DFT results

Formula, Case, Functional, Remark, Result
amorphous In-Ga oxide (In:Ga = 2:1), "In atom (bonded to 5 O and 1 H; to 6 O without the defect; 2.31 Å from the defect) at an O vacancy holding one H (charge +1; as H on metal; the missing O was bonded to 4 In; nearest metals In at 2.1 Å, In at 2.1 Å, In at 2.4 Å, In at 2.5 Å and Ga at 3.4 Å)", LAK on r2SCAN geometries, "such values missed their lab check, which had only other elements; a learned potential made the glass", ¹¹⁵In C_Q 211 MHz
m-HfO2, "complex of Al on the Hf site and an O vacancy, O site surrounded by 3 Hf atoms averaging 2.08 Å away, m_tot(q = +2) = 1 μB, m_tot(q = +1) = 0 μB, q = +1 not in its ground-state configuration", HISS, this method missed its lab check, (2+/1+) double donor level above the valence band 1.12 eV; (2+/1+) double donor level below the conduction band 5.46 eV